DFT results

Calculations on Mo8N5 (P-4m2) with DFT-r2SCAN yield a formation enthalpy of -0.33 eV per atom.